Calculated properties

Fe<sub>2</sub>Ga<sub>2</sub>IrRhTi<sub>2</sub> [P-4m2] was studied in DFT-r2SCAN, where its calculated E<sub>g</sub>^SOC equals 0.00 eV.

Within DFT-r2SCAN, AlFeHf [Imma] is found to have a saturation magnetization of 0.35 T and a spin polarisation P(E<sub>F</sub>) of 11 %.

CaNiO<sub>7</sub>P<sub>2</sub> [P-1] was studied in r2SCAN+U, where its bulk modulus B equals 87 GPa.

Within r2SCAN with spin–orbit coupling, NbTaTi<sub>2</sub> [F-43m] is found to have an orbital moment per Ta atom (M ∥ a) of -0.021 μ_B and an orbital moment per Nb atom (M ∥ a) of -0.024 μ_B.